Simulation summary

AM05 predicts that the neutral V_{N} defect (site 2 of 6) in trigonal ScGa2Al3N6 (P3m1) (36-atom cell) has a total magnetization of the cell of 1.001 μB and a maximum atom-resolved spin moment of 0.171 μB.

rVV10 gives the neutral V_{N} defect (site 5 of 6) in monoclinic Ga3AlB4N8 (Cm) (32-atom cell) a total magnetization of the cell of 1 μB and a maximum atom-resolved spin moment of 0.073 μB.